Simulation summary

At the r2SCAN+rVV10 level, an Al atom (bonded to 2 C and Cl, and to Co of the surface) of intact adsorbed AlMe2Cl on clean Si-Co-Si trilayer-terminated CoSi2(111) (0.91 nm⁻² coverage) (remark: at best metastable, as a reacted form is lower) shows an internuclear distance of the aluminum-carbon bond of 1.98 Å, an internuclear distance of the aluminum-chlorine bond of 2.44 Å, an aluminum–cobalt bond distance to the surface of 2.56 Å and a vertical position with respect to the top non-H surface atom prior to adsorption of 2.0 Å.

At the r2SCAN+rVV10 level, an Al atom (in CH3Al; bonded to C, and to 3 Co of the surface) of reacted AlMe2Cl (split into CH3Al (on Co), CH3 (on Co) and Cl (on Co)) on Co(0001) (clean surface) (1.19 nm⁻² coverage) (remark: other products may be lower) shows an internuclear distance of the aluminum-carbon bond of 1.94 Å, a shortest Al–Co bond length to the surface of 2.39 Å, a max. Al-Co bond length (adsorbate-substrate) of 2.46 Å and a vertical position with respect to the top non-H surface atom prior to adsorption of 1.9 Å.

According to r2SCAN+rVV10, an Al atom (bonded to 3 C, and to O of the surface) of intact adsorbed AlEt3 on amorphous HfO2 with 6.7 OH per nm² (coverage 0.84 per nm²) (remark: one small patch, and a learned potential made the glass) has an internuclear distance of the aluminum-carbon bond of 2.00 Å, an aluminum–oxygen bond distance to the surface of 1.89 Å and a vertical position with respect to the top non-H surface atom prior to adsorption of 0.3 Å.

According to r2SCAN+rVV10, an Al atom (in CH3AlCl; bonded to C and Cl, and to Ni and Si of the surface) of reacted AlMe2Cl (split into CH3AlCl (on Ni and Si) and CH3 (on Si)) on bare NiSi(010), in the setting Pnma, whose b is the shortest axis (coverage 0.89 per nm²) (remark: the thin slab distorts; the surface is metastable, as it has a lower form; other products may be lower) has an internuclear distance of the aluminum-carbon bond of 1.94 Å, an internuclear distance of the aluminum-chlorine bond of 2.21 Å, an aluminum–nickel bond distance to the surface of 2.39 Å, an aluminum–silicon bond distance to the surface of 2.47 Å and a vertical position with respect to the top non-H surface atom prior to adsorption of 2.0 Å.

According to r2SCAN+rVV10, an Al atom (bonded to 3 C, and to O of the surface) of intact adsorbed AlEt3 on Ir(111) surface with a 1/4 ML (2×2) oxygen overlayer in fcc hollow sites (0.98 nm⁻² coverage) (remark: at best metastable, as a reacted form is lower) has an internuclear distance of the aluminum-carbon bond of 2.00 Å, an aluminum–oxygen bond distance to the surface of 1.86 Å and a vertical position with respect to the top non-H surface atom prior to adsorption of 1.9 Å.

According to r2SCAN+rVV10, an Al atom (in C5H13AlO; bonded to 2 C and O, and to F of the surface) of reacted AlMe2(OiPr) (turned into C5H13AlFO (with F from the slab, on Si)) on F-terminated Si(100)-(2×1) (one F per dimer atom) (0.85 nm⁻² coverage) (remark: other products may be lower) has an internuclear distance of the aluminum-carbon bond of 1.95 Å, an internuclear distance of the aluminum-oxygen bond of 1.96 Å, an aluminum–fluorine bond distance to the surface of 1.74 Å and a vertical position with respect to the top non-H surface atom prior to adsorption of 0.6 Å.